First-principles data

HfFeCo<sub>2</sub> in No. 166 by r²SCAN → worst-axis resistivity scaling figure of merit ρ<sub>0</sub> × λ 18.2 ×10⁻¹⁶ Ω m², transport spin polarization 36 %
Pd<sub>9</sub>Sn<sub>2</sub>Sb in No. 123 by r²SCAN → worst-axis resistivity scaling figure of merit ρ<sub>0</sub> × λ 32.7 ×10⁻¹⁶ Ω m²
Sr2LaPd2 in P4/mbm by r²SCAN → worst-axis resistivity scaling figure of merit ρ<sub>0</sub> × λ 29.7 ×10⁻¹⁶ Ω m²
CaPd<sub>2</sub>GeSi in No. 129 by r²SCAN → worst-axis resistivity scaling figure of merit ρ<sub>0</sub> × λ 31.0 ×10⁻¹⁶ Ω m²
Ta<sub>2</sub>ZnGa<sub>2</sub>Al<sub>3</sub> in No. 115 by r²SCAN → worst-axis resistivity scaling figure of merit ρ<sub>0</sub> × λ 25.8 ×10⁻¹⁶ Ω m²
Y2AlSi in P21/m by r²SCAN → worst-axis resistivity scaling figure of merit ρ<sub>0</sub> × λ 176 ×10⁻¹⁶ Ω m²
CaZnSi in No. 194 by r²SCAN → worst-axis resistivity scaling figure of merit ρ<sub>0</sub> × λ 38.5 ×10⁻¹⁶ Ω m²
Fe<sub>3</sub>Zn<sub>10</sub> in No. 42 by r²SCAN → worst-axis resistivity scaling figure of merit ρ<sub>0</sub> × λ 25.3 ×10⁻¹⁶ Ω m², transport spin polarization 86 %
CoPtGe2 in Pmc21 by r²SCAN → worst-axis resistivity scaling figure of merit ρ<sub>0</sub> × λ 52.7 ×10⁻¹⁶ Ω m²
Pt8As in I4/mmm by r²SCAN → worst-axis resistivity scaling figure of merit ρ<sub>0</sub> × λ 8.75 ×10⁻¹⁶ Ω m²
Cu3Au2Ge in Cmmm by r²SCAN → worst-axis resistivity scaling figure of merit ρ<sub>0</sub> × λ 16.7 ×10⁻¹⁶ Ω m²
delta-TaNi<sub>3</sub> by r²SCAN → worst-axis resistivity scaling figure of merit ρ<sub>0</sub> × λ 24.8 ×10⁻¹⁶ Ω m²
Ba₆AuN₃ in P2₁/m by r2SCAN+rVV10 → worst-axis resistivity scaling figure of merit ρ<sub>0</sub> × λ 300 ×10⁻¹⁶ Ω m², transport spin polarization 14 %
CaNiGe<sub>2</sub> in No. 71 by r²SCAN → worst-axis resistivity scaling figure of merit ρ<sub>0</sub> × λ 51.1 ×10⁻¹⁶ Ω m²
LaMg<sub>8</sub>Sb<sub>6</sub> in No. 148 by r2SCAN+rVV10 → worst-axis resistivity scaling figure of merit ρ<sub>0</sub> × λ 584 ×10⁻¹⁶ Ω m²
ScPtGaSi in No. 12 by r²SCAN → worst-axis resistivity scaling figure of merit ρ<sub>0</sub> × λ 26.5 ×10⁻¹⁶ Ω m²
AgCu4F8 in C2/m by r2SCAN+U → worst-axis resistivity scaling figure of merit ρ<sub>0</sub> × λ 371 ×10⁻¹⁶ Ω m², transport spin polarization -100 %
Ba2Mg4ZnIn3 in P-4m2 by r²SCAN → worst-axis resistivity scaling figure of merit ρ<sub>0</sub> × λ 23.5 ×10⁻¹⁶ Ω m²
MoPt<sub>6</sub>Zn in No. 123 by r²SCAN → worst-axis resistivity scaling figure of merit ρ<sub>0</sub> × λ 26.1 ×10⁻¹⁶ Ω m²
Cu<sub>3</sub>Al in No. 166 by r²SCAN → worst-axis resistivity scaling figure of merit ρ<sub>0</sub> × λ 8.74 ×10⁻¹⁶ Ω m²
Ti<sub>2</sub>RuAl<sub>3</sub> in No. 194 by r²SCAN → worst-axis resistivity scaling figure of merit ρ<sub>0</sub> × λ 36.0 ×10⁻¹⁶ Ω m², transport spin polarization 20 %
La<sub>2</sub>Y<sub>3</sub>Si<sub>4</sub> in No. 14 by r²SCAN → worst-axis resistivity scaling figure of merit ρ<sub>0</sub> × λ 49.2 ×10⁻¹⁶ Ω m², transport spin polarization 34 %
RuRh4Pt4 in I4/mmm by r²SCAN → worst-axis resistivity scaling figure of merit ρ<sub>0</sub> × λ 5.79 ×10⁻¹⁶ Ω m², transport spin polarization 19 %
Y<sub>2</sub>Zn<sub>5</sub>Al<sub>3</sub> in No. 72 by r²SCAN → worst-axis resistivity scaling figure of merit ρ<sub>0</sub> × λ 16.5 ×10⁻¹⁶ Ω m²
Zr<sub>3</sub>Nb<sub>3</sub>Ru<sub>10</sub>B<sub>4</sub> in No. 38 by r²SCAN → worst-axis resistivity scaling figure of merit ρ<sub>0</sub> × λ 48.9 ×10⁻¹⁶ Ω m²
Mg<sub>2</sub>CuAu<sub>4</sub> in No. 139 by r²SCAN → worst-axis resistivity scaling figure of merit ρ<sub>0</sub> × λ 14.9 ×10⁻¹⁶ Ω m²
LaPt<sub>2</sub>Al<sub>4</sub> in No. 62 by r²SCAN → worst-axis resistivity scaling figure of merit ρ<sub>0</sub> × λ 38.2 ×10⁻¹⁶ Ω m²
Hf<sub>3</sub>NbFe<sub>2</sub> in No. 123 by r²SCAN → worst-axis resistivity scaling figure of merit ρ<sub>0</sub> × λ 55.8 ×10⁻¹⁶ Ω m²
YAgIn in P-62m by r²SCAN → worst-axis resistivity scaling figure of merit ρ<sub>0</sub> × λ 51.7 ×10⁻¹⁶ Ω m²
Ti<sub>3</sub>InGa<sub>2</sub> in No. 123 by r²SCAN → worst-axis resistivity scaling figure of merit ρ<sub>0</sub> × λ 41.7 ×10⁻¹⁶ Ω m²
Hf<sub>2</sub>VGe<sub>2</sub> in No. 127 by r²SCAN → worst-axis resistivity scaling figure of merit ρ<sub>0</sub> × λ 39.5 ×10⁻¹⁶ Ω m²
YPdIn<sub>6</sub> in No. 123 by r²SCAN → worst-axis resistivity scaling figure of merit ρ<sub>0</sub> × λ 22.9 ×10⁻¹⁶ Ω m²